{"compound": "OH-terminated m-HfO2(001) (7.6 bridging OH nm⁻²)", "system": "surface Hf atom (bonded to 6 O, and to F of the adsorbate; 1.1 Å below the adsorbate-free surface's top heavy atom) beside reacted MoF6 (split into F5MoO (with O from the slab, on Hf) and F (on Hf)), θ = 0.95 nm⁻²", "method": "r2SCAN+rVV10", "remark": "other products may be lower", "d_min(Hf–O) [Å]": 2.00, "longest Hf-O bond distance [Å]": 2.27, "bond length between surface Hf and adsorbate F [Å]": 2.09}